Computed values

Ba2ErBiO6 (C2/m), magnesium on the erbium site (Mg_{Er}); r²SCAN, against HSE06's band edges (remark: 4f levels left out); defect's donor level, below the conduction-band bottom 2.73 eV; defect's acceptor level, above the valence-band top 0.93 eV; defect's deepest level, from the nearer band edge 0.93 eV
wurtzite zinc sulfide, silver interstitial defect (Ag_{i}); r²SCAN, against HSE06's band edges; defect's donor level, below the conduction-band bottom 0.30 eV; defect's deepest level, from the nearer band edge 0.30 eV
Zn3BeS4 (R3m), lithium interstitial defect (Li_{i}); r²SCAN, against HSE06's band edges; defect's donor level, below the conduction-band bottom 0.65 eV; defect's acceptor level, above the valence-band top 3.17 eV; defect's deepest level, from the nearer band edge 0.65 eV
ilmenite-type zinc metagermanate (R-3), fluorine interstitial defect (F_{i}); r²SCAN, against HSE06's band edges; defect's donor level, below the conduction-band bottom 1.90 eV; defect's acceptor level, above the valence-band top 2.52 eV; defect's deepest level, from the nearer band edge 1.90 eV
Bi2Te3 (bismuth telluride) (C2/m), bromine interstitial defect (Br_{i}); r²SCAN+rVV10, against HSE06's band edges; defect's donor level, below the conduction-band bottom 0.29 eV; defect's acceptor level, above the valence-band top 0.26 eV; defect's deepest level, from the nearer band edge 0.26 eV
ZnTe (zinc telluride) (P6422), silver interstitial defect (Ag_{i}); a hydrogen-like model (on r²SCAN+rVV10's band mass) (remark: a hydrogen-like estimate); defect's donor level, below the conduction-band bottom 0.01 eV; defect's deepest level, from the nearer band edge 0.01 eV
Ti2SnO6 (P-31m), copper on the titanium site (Cu_{Ti}); r²SCAN, against HSE06's band edges; defect's donor level, below the conduction-band bottom 2.83 eV; defect's acceptor level, above the valence-band top 0.77 eV; defect's deepest level, from the nearer band edge 1.13 eV
monoclinic ZrO2 (P21/c), interstitial O; r²SCAN, against HSE06's band edges; defect's donor level, below the conduction-band bottom 4.22 eV; defect's acceptor level, above the valence-band top 2.34 eV; defect's deepest level, from the nearer band edge 2.34 eV
skutterudite cobalt triarsenide, silver interstitial defect (Ag_{i}); a hydrogen-like model (on r²SCAN's band mass) (remark: a hydrogen-like estimate); defect's donor level, below the conduction-band bottom 0.02 eV; defect's deepest level, from the nearer band edge 0.02 eV
Cu2CdGeTe4 (I-42m), interstitial Al; a hydrogen-like model (on r²SCAN+rVV10's band mass) (remark: a hydrogen-like estimate); defect's donor level, below the conduction-band bottom 0.02 eV
BaGe2O5 (barium digermanate) (Cmce), hydrogen interstitial defect (H_{i}); a hydrogen-like model (on r²SCAN's band mass) (remark: a hydrogen-like estimate); defect's donor level, below the conduction-band bottom 0.02 eV; defect's deepest level, from the nearer band edge 0.02 eV
Ag2ZnSiO4 (Pc), copper interstitial defect (Cu_{i}); a hydrogen-like model (on r²SCAN's band mass) (remark: a hydrogen-like estimate); defect's donor level, below the conduction-band bottom 0.05 eV
MgHg2CdSe4 (I-42m), potassium interstitial defect (K_{i}); a hydrogen-like model (on r²SCAN+rVV10's band mass) (remark: a hydrogen-like estimate); defect's donor level, below the conduction-band bottom 0.01 eV; defect's deepest level, from the nearer band edge 0.01 eV
cinnabar (HgS) (P3221), interstitial O; r²SCAN+rVV10, against HSE06's band edges; defect's donor level, below the conduction-band bottom 1.91 eV; defect's deepest level, from the nearer band edge 0.30 eV
14H-silicon carbide, sodium interstitial defect (Na_{i}); a hydrogen-like model (on r²SCAN's band mass) (remark: a hydrogen-like estimate); defect's donor level, below the conduction-band bottom 0.07 eV; defect's deepest level, from the nearer band edge 0.07 eV
Sc2Ti2O7 (C2/m), Rh on Ti's site; r²SCAN, against HSE06's band edges; defect's donor level, below the conduction-band bottom 3.13 eV; defect's acceptor level, above the valence-band top 3.03 eV; defect's deepest level, from the nearer band edge 2.41 eV